At the r2SCAN level, Nb5Au4Si4 (space group I4/m, no. 87) shows a shear modulus G of 65.9 GPa, an E of 176 GPa, a Poisson ratio of 0.34, a density ρ of 10.7 g cm⁻³, an inverse volume compressibility of 180 GPa and a Ranganathan–Ostoja-Starzewski anisotropy index of 0.63.

At the r2SCAN level, CaNi5In (space group R-3m) shows a shear modulus G of 55.3 GPa, an E of 145 GPa, a Poisson ratio of 0.31, a density ρ of 7.51 g cm⁻³, an inverse volume compressibility of 128 GPa and a Ranganathan–Ostoja-Starzewski anisotropy index of 0.22.